a shorted capacitor of wurtzite Al0.67Sc0.33N (0001) on W(110) and under Al(111), 8 cation planes thick, ordered alloy with zigzag chains of the rarer cation, bcc W and fcc Al strained to fit the film, abrupt single-domain model; PBEsol with a finer k-mesh on r2SCAN+rVV10 geometries (remark: not checked against measurements; an electrode reconstructed); net energy change on reversing the polarization from down to up 0.23 J/m^2